Simulation summary

## Sc<sub>2</sub>Ti<sub>2</sub>N<sub>3</sub> in R-3m, No. 166, spin-orbit: if heavy
isotropic Eliashberg theory in r²SCAN results
superconducting T<sub>c</sub> within the isotropic approximation to Eliashberg theory: 0.2 K

## Y<sub>5</sub>ZnS<sub>4</sub> in I4/m, No. 87
isotropic Eliashberg theory in r²SCAN results
superconducting T<sub>c</sub> within the isotropic approximation to Eliashberg theory: 0.0 K

## LaRhGa<sub>4</sub> in Cmcm, No. 63
isotropic Eliashberg theory in r²SCAN results
superconducting T<sub>c</sub> within the isotropic approximation to Eliashberg theory: 0.4 K

## Pd6HgTe2 in I-4m2
isotropic Eliashberg theory in r²SCAN results
superconducting T<sub>c</sub> within the isotropic approximation to Eliashberg theory: 1.1 K

## Ti<sub>2</sub>GeN in P6<sub>3</sub>/mmc, No. 194
isotropic Eliashberg theory in r²SCAN results
superconducting T<sub>c</sub> within the isotropic approximation to Eliashberg theory: 1.3 K

## Nb<sub>4</sub>N<sub>5</sub> in I4/m, No. 87
isotropic Eliashberg theory in PBEsol results
superconducting T<sub>c</sub> within the isotropic approximation to Eliashberg theory: 8.5 K

## Ca<sub>2</sub>Pd<sub>4</sub>As<sub>3</sub> in I-4m2, No. 119
isotropic Eliashberg theory in r²SCAN results
superconducting T<sub>c</sub> within the isotropic approximation to Eliashberg theory: 1.1 K

## InTi3N2 in P63/mmc
isotropic Eliashberg theory in PBEsol results
superconducting T<sub>c</sub> within the isotropic approximation to Eliashberg theory: 3.3 K

## SrGaGe in P63/mmc
isotropic Eliashberg theory in r²SCAN results
superconducting T<sub>c</sub> within the isotropic approximation to Eliashberg theory: 3.5 K

## Ti2Rh3 in I4/mmm
isotropic Eliashberg theory in r²SCAN results
superconducting T<sub>c</sub> within the isotropic approximation to Eliashberg theory: 1.6 K

## Sc3Cu4Si4 in Immm
isotropic Eliashberg theory in r²SCAN results
superconducting T<sub>c</sub> within the isotropic approximation to Eliashberg theory: 0.0 K

## MgRhIn<sub>4</sub> in I4/mcm, No. 140
isotropic Eliashberg theory in r²SCAN results
superconducting T<sub>c</sub> within the isotropic approximation to Eliashberg theory: 1.8 K

## Pb<sub>2</sub>La<sub>4</sub>Cl<sub>3</sub> in P-3m1, No. 164
isotropic Eliashberg theory in r²SCAN results
superconducting T<sub>c</sub> within the isotropic approximation to Eliashberg theory: 0.4 K

## Co<sub>3</sub>Al<sub>3</sub>Si<sub>4</sub> in Im-3m, No. 229
isotropic Eliashberg theory in r²SCAN results
superconducting T<sub>c</sub> within the isotropic approximation to Eliashberg theory: 0.0 K

## Ti4GaC3 in P63/mmc
isotropic Eliashberg theory in r²SCAN results
superconducting T<sub>c</sub> within the isotropic approximation to Eliashberg theory: 0.0 K

## Sn<sub>4</sub>SbTe<sub>3</sub> in I4/mmm, No. 139
isotropic Eliashberg theory in PBEsol results
superconducting T<sub>c</sub> within the isotropic approximation to Eliashberg theory: 1.3 K

## Mo
isotropic Eliashberg theory in r²SCAN results
superconducting T<sub>c</sub> within the isotropic approximation to Eliashberg theory: 0.7 K
experimental value: superconducting temperature = 0.93 K

## Lu<sub>3</sub>Os in Pnma, No. 62
isotropic Eliashberg theory in r²SCAN results
superconducting T<sub>c</sub> within the isotropic approximation to Eliashberg theory: 0.0 K

## Y<sub>2</sub>SCl<sub>2</sub> in R-3m, No. 166
isotropic Eliashberg theory in r²SCAN results
superconducting T<sub>c</sub> within the isotropic approximation to Eliashberg theory: 3.6 K

## A15 Mo<sub>3</sub>Si
isotropic Eliashberg theory in r²SCAN results
superconducting T<sub>c</sub> within the isotropic approximation to Eliashberg theory: 0.8 K
experimental value: superconducting temperature = 1.3 K

## Ba<sub>3</sub>GaGe<sub>3</sub> in Imm2, No. 44
isotropic Eliashberg theory in r²SCAN results
superconducting T<sub>c</sub> within the isotropic approximation to Eliashberg theory: 2.1 K

## Sr<sub>4</sub>In<sub>3</sub> in R-3, No. 148
isotropic Eliashberg theory in r²SCAN results
superconducting T<sub>c</sub> within the isotropic approximation to Eliashberg theory: 0.8 K

## Rh<sub>3</sub>In in P6<sub>3</sub>/mmc, No. 194
isotropic Eliashberg theory in r²SCAN results
superconducting T<sub>c</sub> within the isotropic approximation to Eliashberg theory: 0.0 K

## V<sub>2</sub>BC in Cmcm, No. 63
isotropic Eliashberg theory in r²SCAN results
superconducting T<sub>c</sub> within the isotropic approximation to Eliashberg theory: 5.4 K

## Ca<sub>3</sub>Al<sub>2</sub>Ge<sub>2</sub> in Immm, No. 71
isotropic Eliashberg theory in r²SCAN results
superconducting T<sub>c</sub> within the isotropic approximation to Eliashberg theory: 0.0 K

## Sc<sub>4</sub>P<sub>3</sub>S in Cmmm, No. 65
isotropic Eliashberg theory in r²SCAN results
superconducting T<sub>c</sub> within the isotropic approximation to Eliashberg theory: 0.0 K

## Sc<sub>2</sub>GeS in R-3m, No. 166
isotropic Eliashberg theory in r²SCAN results
superconducting T<sub>c</sub> within the isotropic approximation to Eliashberg theory: 0.0 K

## Sm<sub>4</sub>RhIn in F-43m, No. 216
isotropic Eliashberg theory in PBEsol results
superconducting T<sub>c</sub> within the isotropic approximation to Eliashberg theory: 0.4 K

## Sr<sub>2</sub>Zn<sub>5</sub>Al<sub>5</sub> in Pmmm, No. 47
isotropic Eliashberg theory in r²SCAN results
superconducting T<sub>c</sub> within the isotropic approximation to Eliashberg theory: 0.4 K

## ZrTa2C3 in P-3m1, spin-orbit: if heavy
Eliashberg theory (on r²SCAN's linear response, with PBEsol's spin-orbit correction) results
superconducting T<sub>c</sub> within the isotropic approximation to Eliashberg theory: 6.4 K
anisotropic Eliashberg Tc with the r2SCAN functional (incl. SOC correction, if any): 6.4 K
electron-phonon coupling parameter λ<sub>el</sub>-ph: 0.69
Allen-Dynes logarithmic average frequency ω<sub>ln</sub> (r2SCAN, any SOC correction included): 25.6 meV
γ (r2SCAN, with SOC correction if any): 6.36 mJ/(mol K²)
r2SCAN London penetration depth λ<sub>L</sub> in the clean limit, including any SOC correction: 41 nm

## Pd<sub>2</sub>AsSe in P2<sub>1</sub>/c, No. 14
isotropic Eliashberg theory in r²SCAN results
superconducting T<sub>c</sub> within the isotropic approximation to Eliashberg theory: 3.2 K

## Sr2Ga3Sn in P3m1, spin-orbit: if heavy
Eliashberg theory (on r²SCAN's linear response, with PBEsol's spin-orbit correction) results
superconducting T<sub>c</sub> within the isotropic approximation to Eliashberg theory: 0.0 K
anisotropic Eliashberg Tc with the r2SCAN functional (incl. SOC correction, if any): 0.0 K
electron-phonon coupling parameter λ<sub>el</sub>-ph: 0.28
Allen-Dynes logarithmic average frequency ω<sub>ln</sub> (r2SCAN, any SOC correction included): 11.6 meV
γ (r2SCAN, with SOC correction if any): 4.38 mJ/(mol K²)
r2SCAN λ⟨ω²⟩ with spin-orbit correction where applied: 57 meV²